Crystal & Space group & System & Theory & Remark & Result \\
\hline
SbTeSe$_{4}$ & #10 & - & r2SCAN+rVV10 & with most of the surface rearranged & elongation of the equilibrium morphology 1.15; flatness of the equilibrium crystal habit 1.78; surface area fraction of the dominant form on the equilibrium crystal shape 39 %; area-averaged γ of the equilibrium crystal shape (ECS) 0.28 J/m^2; energy of formation of a 5 nm nanocrystal -0.022 eV per atom; sphericity of the Wulff shape 0.86 \\
InB$_{3}$O$_{6}$(10-10) slab & #186 & - & r²SCAN & - & surface formation energy 0.5 J/m^2 \\
II-Ni$_{4}$Nb$_{2}$O$_{9}$ & - & ion: O, by: vacancy, directions: 1 & a learned potential (on structures that it relaxed and DFT didn't) & - & E$_{m}$(V_O) along the lowest-barrier path (MLIP) 1.79 eV \\
Sc3RhO6 & R-3 & Rh on Sc's site & r2SCAN, against HSE06's band edges & - & donor energy level below the bottom of the conduction band 2.86 eV; acceptor energy level E$_{A}$ measured from the top of the valence band 2.49 eV; deepest defect level measured from the nearest band edge 1.37 eV \\
Mo$_{31}$O$_{45}$(SO$_{3}$) & #146 & - & r2SCAN+U & - & heat of formation -1.9 eV per atom \\
CuSi$_{23}$O$_{48}$ & #5 & - & r²SCAN & the magnetic order is undecided & site magnetic moment (max.) 1.12 μ_B; spontaneous magnetization 0.04 T; lowest energy among non-FM spin configurations, referenced to FM 0.0 meV per magnetic atom \\
YIn$_{3}$S$_{6}$ & #146 & - & r²SCAN & - & bulk modulus 80 GPa \\
MS2-lithium monoboride & - & - & r²SCAN & - & heat of formation -0.2 eV per atom \\